[harmonic transition-state theory on r²SCAN+rVV10//rev-vdW-DF2] decomposition of adsorbed SiBr₂Cl to adsorbed SiBr₂ and adsorbed Cl on silicon-terminated HfSi(210) (indexed with b < c < a) (remark: the same calculation in rev-vdW-DF2 missed its lab check on barriers): log10 of the forward rate coefficient in s⁻¹ at 200 °C = 10.4, log10 of the forward rate coefficient in s⁻¹ at 300 °C = 10.8, log10 of the forward rate coefficient in s⁻¹ at 400 °C = 11.1, log10 of the reverse reaction rate per site in s⁻¹ at unit coverages and 300 °C = 7.4
[harmonic transition-state theory on r²SCAN+rVV10//rev-vdW-DF2] CH₂CH(CH₂)O* dissociation to CH₂CH(CH)O* + H* at the (100) surface of iridium (remark: the same calculation in rev-vdW-DF2 missed its lab check on barriers): log10 of the forward rate coefficient in s⁻¹ at 200 °C = 7.7, log10 of the forward rate coefficient in s⁻¹ at 300 °C = 8.7, log10 of the forward rate coefficient in s⁻¹ at 400 °C = 9.4, log10 of the reverse reaction rate per site in s⁻¹ at unit coverages and 300 °C = 6.1
[harmonic transition-state theory on r²SCAN+rVV10//rev-vdW-DF2] reaction Rh(MeCp)* → Rh(cyclo[C(CH2)CHCHCHCH])* + H* on Rh(211) precovered with 5.6 O per nm², 1.07 nm² cell (remark: the same calculation in rev-vdW-DF2 missed its lab check on clean surfaces' barriers; the search may have missed a lower arrangement of the layer; the slab's lower magnetic state isn't used): log10 of the forward rate coefficient in s⁻¹ at 200 °C = 5.1, log10 of the forward rate coefficient in s⁻¹ at 300 °C = 6.4, log10 of the forward rate coefficient in s⁻¹ at 400 °C = 7.2, log10 of the reverse reaction rate per site in s⁻¹ at unit coverages and 300 °C = 3.9
[harmonic transition-state theory on rev-vdW-DF2] reaction Ru(chd)(CO)3* → Ru(CO)3* + chd* on Al/Ru-terminated RuAl(110), chd: 1,3-cyclohexadiene (remark: this method missed its lab check on barriers; a lower path, on which other bonds change too, may exist; the barrier may be far too high, as the path may not begin at the reactant's lowest pose; DFT didn't follow the whole path): log10 of the forward rate coefficient in s⁻¹ at 200 °C = -4.9, log10 of the forward rate coefficient in s⁻¹ at 300 °C = -1.8, log10 of the forward rate coefficient in s⁻¹ at 400 °C = 0.4, log10 of the reverse reaction rate per site in s⁻¹ at unit coverages and 300 °C = -6.8, log₁₀ of the surface reaction probability per collision from the gas phase at 300 °C = 0.0
[harmonic transition-state theory on r²SCAN+rVV10//rev-vdW-DF2] reaction HI* → H* + I* on Ru(0001) precovered with 2.5 acac per nm², 1.59 nm² cell, acac: acetylacetonate (remark: the same calculation in rev-vdW-DF2 missed its lab check on clean surfaces' barriers; an adsorbed state may be short-lived; only a state on top of the layer, and a chemisorbed one may have been missed; the layer rearranges into a higher form than its reference, and a lower one may exist; a lower path, on which other bonds change too, may exist; the saddle is mainly another motion than the bond's breaking): log10 of the forward rate coefficient in s⁻¹ at 200 °C = 9.1, log10 of the forward rate coefficient in s⁻¹ at 300 °C = 9.7, log10 of the forward rate coefficient in s⁻¹ at 400 °C = 10.1
[harmonic transition-state theory on rev-vdW-DF2] elementary step Mo(acac)* + O* → Mo* + CH₃C(O)₂CHC(CH₃)O* on the Mo(111) surface, acac: acetylacetonate (remark: this method missed its lab check on barriers; the saddle is only one stage's, and another may be higher; DFT didn't follow the whole path): log10 of the forward rate constant in s⁻¹ at 200 °C, per site at unit coverages = -6.3, log10 of the forward rate constant in s⁻¹ at 300 °C, per site at unit coverages = -3.1, log10 of the forward rate constant in s⁻¹ at 400 °C, per site at unit coverages = -0.8, log10 of the reverse reaction rate per site in s⁻¹ at unit coverages and 300 °C = 3.7
[harmonic transition-state theory on optB88-vdW//rev-vdW-DF2] the reaction ZrCl4* + H* → ZrCl3* + HCl* on Al-terminated D023-ZrAl3(110) (remark: the same calculation in rev-vdW-DF2 missed its lab check on barriers): log10 of the forward rate constant in s⁻¹ at 200 °C, per site at unit coverages = -12.1, log10 of the forward rate constant in s⁻¹ at 300 °C, per site at unit coverages = -7.4, log10 of the forward rate constant in s⁻¹ at 400 °C, per site at unit coverages = -4.2, log10 of the reverse reaction rate per site in s⁻¹ at unit coverages and 300 °C = 11.1
[harmonic transition-state theory on r²SCAN+rVV10//rev-vdW-DF2] elementary step NH₃* + Br* → NH₂* + HBr* on Hf/N-terminated HfN(100) (remark: the same calculation in rev-vdW-DF2 missed its lab check on barriers; freeing the products takes more than this barrier; only an estimate, as no saddle converged; a reactant or product has no intact minimum): log10 of the forward rate constant in s⁻¹ at 200 °C, per site at unit coverages = -10.9, log10 of the forward rate constant in s⁻¹ at 300 °C, per site at unit coverages = -7.0, log10 of the forward rate constant in s⁻¹ at 400 °C, per site at unit coverages = -4.2
[harmonic transition-state theory on RPBE//rev-vdW-DF2] surface reaction ZrBr₄* + SiI₃* → ZrBr₃* + SiBrI₃* on the Si-terminated ZrSi₂(021) surface (axes c < a < b) (remark: only an estimate, as no saddle converged): log10 of the forward rate constant in s⁻¹ at 200 °C, per site at unit coverages = 5.1, log10 of the forward rate constant in s⁻¹ at 300 °C, per site at unit coverages = 6.7, log10 of the forward rate constant in s⁻¹ at 400 °C, per site at unit coverages = 7.8
[harmonic transition-state theory on r²SCAN+rVV10//rev-vdW-DF2] reaction Ti(CH3CH(CH3)O)4* → Ti(CH3CH(CH3)O)3(CH3C(CH3)O)* + H* on Si-terminated C54-TiSi2(111) precovered with 7.7 CH3 per nm², 1.82 nm² cell (remark: the same calculation in rev-vdW-DF2 missed its lab check on clean surfaces' barriers; the surface itself rearranges; an adsorbed state may be short-lived; a lower path may have been missed; may be too fast, as any rise to the separated fragments isn't counted): log10 of the forward rate coefficient in s⁻¹ at 200 °C = -8.4, log10 of the forward rate coefficient in s⁻¹ at 300 °C = -4.6, log10 of the forward rate coefficient in s⁻¹ at 400 °C = -2.0
[harmonic transition-state theory on r²SCAN+rVV10//rev-vdW-DF2] the reaction Pt(CH3)3(Cp)* → Pt(CH2)(CH3)2(Cp)* + H* on Si-terminated PtSi(011) (axes b < a < c) precovered with 5.7 I per nm², 1.58 nm² cell (remark: the same calculation in rev-vdW-DF2 missed its lab check on clean surfaces' barriers; the surface itself rearranges; may be too fast, as any rise to the separated fragments isn't counted): log10 of the forward rate coefficient in s⁻¹ at 200 °C = -13.8, log10 of the forward rate coefficient in s⁻¹ at 300 °C = -9.4, log10 of the forward rate coefficient in s⁻¹ at 400 °C = -6.3
[harmonic transition-state theory on rev-vdW-DF2] SiH₃N(CH₃)₂* dissociation to N(CH₃)₂* and SiH₃* on the Si-terminated TaSi₂(101̄2) surface at a precoverage of 6.5 I nm⁻², 1.53 nm² cell (remark: this method missed its lab check on clean surfaces' barriers; the surface itself rearranges; an adsorbed state may be short-lived; it may split as it lands; the layer rearranges into a higher form than its reference, and a lower one may exist; the search may have missed a lower arrangement of the layer; may be too fast, as any rise to the separated fragments isn't counted): log10 of the forward rate coefficient in s⁻¹ at 200 °C = -20.8, log10 of the forward rate coefficient in s⁻¹ at 300 °C = -15.5, log10 of the forward rate coefficient in s⁻¹ at 400 °C = -11.9